Computed values

I adsorbed on clean Cu(110), coverage 8.4 nm⁻², 0.72 nm² surface cell by rev-vdW-DF2//r2SCAN+rVV10 (remark: a rebuilt layer, which a real surface needn't reach; r2SCAN+rVV10 missed its lab check on level shifts) => work function 5.22 eV, work function shift with respect to the unmodified surface 0.49 eV
uncovered Pt(111) substrate, one impact of a neutral 6.8 eV Xe atom, incident axis tilted 45° from the surface normal, two top-layer Pt atoms 0.44 and 1.89 Å off axis, slab T = 0 K, depth from the top host atom (+ below, − above) by r2SCAN molecular dynamics (remark: one trajectory, not a mean) => potential energy change at 348.7 fs 0.90 eV
oxidative attack of H2O2 on the In–P bond of the In(OH)2(H2O)–PH2 cluster model of InP in water, stepwise oxidation mechanism, 3 additional explicit waters, etchant concentration 1 mol/L by DLPNO-CCSD(T)/CBS//B3LYP-D4 plus ωB97M-V/SMD solvation (remark: this method missed its lab check; in ωB97M-V/SMD it lies below a neighboring minimum, so is no barrier from that side; includes the metal's uptake of water; the metal may hold too few waters) => free energy at 25 °C of the second activated complex (2 hydrogen transfers) relative to the sum of the individual reactant free energies -292.6 kJ/mol
loss of one H atom from adsorbed CHCHCHC to the Rh(111) surface, leaving CCHCHC* and H* by harmonic transition-state theory on rev-vdW-DF2 (remark: this method missed its lab check on barriers) => base-10 logarithm of the forward reaction rate constant in s⁻¹ at 200 °C 10.8, base-10 logarithm of the forward reaction rate constant in s⁻¹ at 300 °C 11.2, base-10 logarithm of the forward reaction rate constant in s⁻¹ at 400 °C 11.5, log10 kb (s⁻¹ per site, unit coverages) at 300 °C 8.2
non-crystalline InGaZnO4 with 6.9 surface OH groups per square nanometer, reaction BuSH → SBu* + H* (by S-H scission; BuSH = butanethiol), 1.16 nm² periodic slab, gas held at 10 Pa by transition-state theory on r2SCAN+rVV10 (remark: this method missed its lab check on sticking probabilities; a lower path may exist; one patch of a glass that a learned potential made; the slab has a lower form; with estimated vibrations) => log10(A / s⁻¹) for the reaction from the adsorbed state at 250 °C 12.9, decadic logarithm of the rate coefficient in s⁻¹ for reaction out of the adsorbed state at 250 °C 8.0
gaseous TaBr5⁻, doublet, anion of: tantalum pentabromide by ωB97X-D3(BJ) => shortest distance from the central tantalum atom to a ligand bromine atom 2.464 Å, longest Ta–Br distance from the central atom to a ligand 2.543 Å, smallest angle between two Ta–Br bonds at the same Ta atom 90 °, largest angle subtended at Ta by two Br atoms 179 °
Pca2₁ Hf0.5Zr0.5O2 with 6.25% Al on cation sites, compensated by vacancies on 1.56% of O sites, ε = -1% (biaxial), (001) film, Hf15Zr15Al2O63 SQS supercell, uniform P reversal, oxygen moving across the cation planes via a Pbcm structure by HSE06 on r2SCAN+rVV10 geometries (remark: not checked against measurements) => polarization reversal barrier 162.3 meV per formula unit
HfP2 (Pnma), after r2SCAN structural relaxation, unit cell with b < a < c by r2SCAN + spin-orbit coupling + Boltzmann transport with a constant relaxation time (remark: the same calculation in r2SCAN missed its lab check on Hall coefficients for a constant mean free path; the mean Hall coefficient's sign depends on the scattering that is assumed; so anisotropic that a polycrystal's value can lie far from the mean) => 295 K ordinary Hall coeff. (low field, B along a, − for electrons, + for holes) 37.7 ×10⁻¹⁰ m³/C, 295 K ordinary Hall coeff. (low field, B along b, − for electrons, + for holes) -26.9 ×10⁻¹⁰ m³/C, RH (ordinary, B → 0, B ∥ c, T = 295 K, negative if electron-like) 9.52 ×10⁻¹⁰ m³/C, direction-averaged initial slope dρ_H/dB of the ordinary Hall resistivity at 295 K (negative if electron-like) 6.79 ×10⁻¹⁰ m³/C
SrAg2Ge2 (I4/mmm), single-crystalline, (100) top surface, I ∥ [010], specularity parameter p = 0 at all surfaces by r2SCAN + a Boltzmann size-effect model (remark: not checked against measurements; its bulk resistivity comes from a calculation that missed its lab check) => thin-film resistivity at 295 K and 5 nm thickness 31.2 uOhm cm, thin-film resistivity at 295 K and 10 nm thickness 23.5 uOhm cm, thin-film resistivity at 295 K and 20 nm thickness 19.3 uOhm cm
dried a-SiO2 with strained, exposed Si atoms and 1.4 free OH groups per nm², surface O atom (bonded to Si, and to Hf of the adsorbate; 0.2 Å below the adsorbate-free surface's top heavy atom) beside reacted HfI4 (inserted into a surface Si-O bond), θ = 0.69 nm⁻² by HSE06 ΔSCF on r2SCAN+rVV10 geometries (remark: its lab check passed, but had no case like this; one small patch, and a learned potential made the glass; the surface is metastable, as it has a lower form; other products may be lower) => O 1s binding energy (referenced to the vacuum level of the adsorbate-free surface, calibrated to one measured line) 537.11 eV, O 1s chemical shift referenced to the substrate's own O 1s line -1.05 eV
the gas-phase reaction InF3 + H2O → InF2(OH) + HF by CCSD(T)//PBE0-D3(BJ) (remark: not checked against measurements) => reaction enthalpy at 298 K 14.4 kJ/mol
HCl adsorption on fluorinated rutile-phase SnO2(110) (4.7 F_t and 4.7 F_br per nm²), molecular adsorption, coverage 0.78 nm⁻² by rev-vdW-DF2//r2SCAN+rVV10 (remark: not checked against measurements; depends on the slab's thickness) => adsorption energy, negative when adsorption is favourable -0.28 eV
reaction Ni(CH3CH(CH2)NC(CH3)NCH(CH3)CH3)(iPr-amd)* → Ni(iPr-amd)* + CH3CH(CH2)NC(CH3)NCH(CH3)CH3* on Al/Ni-terminated NiAl(110), iPr-amd: N,N'-diisopropylacetamidinate by rev-vdW-DF2 (remark: this method missed its lab check) => activation energy from the adsorbed reactant 0.33 eV
Ag3 cluster on Ag(111), lowest-lying isomer found, unreacted with the support by RPBE (remark: the same calculation in r2SCAN+rVV10 missed its lab check) => energy gain per atom on clustering of isolated adatoms (positive if clustering is favourable) 0.07 eV, single-atom removal energy, referenced to an isolated adatom on the surface 0.16 eV, energy per atom relative to the bulk metal 0.40 eV, per-atom atomisation energy of the adsorbed cluster into gas-phase atoms, leaving the clean slab 1.61 eV
1T-HfS2 (P-3m1), As at an interstitial site by HSE06 (remark: a lower state may be missing; the guest may have taken a host atom's site; not converged with the cell's size; this method missed its lab check) => (1+/3+) transition level above the valence band 1.49 eV, (1+/3+) transition level below the conduction band 0.34 eV
loss of one Br atom from adsorbed MoOBr to the surface, forming MoO* and Br*, on Si-terminated MoSi2(112) in the tetragonal phase by harmonic transition-state theory on RPBE//rev-vdW-DF2 => base-10 logarithm of the forward reaction rate constant in s⁻¹ at 200 °C 6.7, base-10 logarithm of the forward reaction rate constant in s⁻¹ at 300 °C 7.7, base-10 logarithm of the forward reaction rate constant in s⁻¹ at 400 °C 8.5, log10 kb (s⁻¹ per site, unit coverages) at 300 °C 8.5